{"compound": "(2×1)-reconstructed silicon (100) surface with one bromine atom bonded to each dimer atom", "system": "one impact of a neutral 50 eV Ar atom, incident at 30° from the normal, on a line that passes 1.73 Å from Br 2.1 Å above the top and 1.54 Å from Si 1.2 Å below the top, slab at 0 K, at the moment of the greatest force on the projectile", "method": "PBEsol on r2SCAN geometries", "remark": "not checked against measurements; one trajectory, not a mean", "potential energy relative to the slab at rest and the projectile at infinity [eV]": 21.97}